Calculated properties

Compound, Space group, Method, Enthalpy of formation [eV/atom]
tetragonal V2B, "I4/mcm, #140", RPA@r²SCAN, -0.57